## gaseous P(NEt2)2(OH), name: bis(diethylamino)(hydroxy)phosphine
binary-encounter-Bethe (BEB) theory on Hartree-Fock orbitals with an ωB97M-V threshold results
remark: not checked against measurements
electron-impact total ionization cross section (TICS) at 8 eV: 0.163 Å²
electron-impact total ionization cross section (TICS) at 10 eV: 0.694 Å²
electron-impact total ionization cross section (TICS) at 12 eV: 1.49 Å²
electron-impact total ionization cross section (TICS) at 15 eV: 3.64 Å²
electron-impact total ionization cross section (TICS) at 20 eV: 9.87 Å²
electron-impact total ionization cross section (TICS) at 30 eV: 19.7 Å²

## the aqueous conversion of [Zr(H3SiO4)(OH)2(H2O)3]⁺ (distorted octahedral, singlet, ligand bound by 1 O, protonated at O ×3) to [Zr(H3SiO4)(OH)2(H2O)5]⁺ (dodecahedral, singlet, ligand bound by 1 O, protonated at O ×3), balanced by liquid water; ligand, in any protonation state: silicate
r2SCAN-D4/SMD//B3LYP-D4 with no outer waters results
remark: not checked against measurements
ΔG°(25 °C): 36.7 kJ mol⁻¹

## a-InGaZnO (In:Ga:Zn = 10:1:1), In atom (with a share of the trapped electrons; neighbours O at 2.17, 2.30, 2.33 and 2.58 Å; nearest metal In at 3.02 Å; 1.56 Å from the defect) at an O vacancy holding one H (charge -1; as H on metal; the missing O was bonded to 2 In and 1 Ga; nearest metals In at 1.6 Å, In at 2.1 Å, Ga at 2.4 Å, Zn at 3.6 Å and In at 3.9 Å)
HSE06 ΔSCF on r2SCAN geometries results
remark: not checked against measurements; a learned potential made the glass; it may ionize in a larger cell; metals trap two of the electrons, and in HSE06 such forms are almost never as stable as charge +1; without the cell's charged background, about 0.2 eV higher per unit of positive charge
indium 3d core-level binding energy minus its mean value in the film without defects: -0.18 eV

## amorphous Ga-Zn oxide (Ga:Zn = 5:1), O atom (bonded to 3 Ga; 2.82 Å from the defect) at an O vacancy holding one H (charge +1; as H on metal; the missing O was bonded to 3 Ga; nearest metals Ga at 1.7 Å, Ga at 1.8 Å, Ga at 2.6 Å, Ga at 3.3 Å and Ga at 3.4 Å)
r2SCAN results
remark: not checked against measurements; a learned potential made the glass; includes a lasting rearrangement of the glass; without the cell's charged background, about 0.2 eV higher per unit of positive charge; with the core hole its sign may differ
initial-state O 1s core-level binding energy shift relative to the O average in the defect-free film: 0.98 eV
initial-state O 1s core-level shift (CLS) from the same atom's binding energy in the pristine structure: 0.14 eV